First-principles data

Calculations on Mg₂N₃Sb in C2/c, no. 15 with r²SCAN yield a mean distance from the Sb site to its 5 nearest neighbours of 2.075 Å.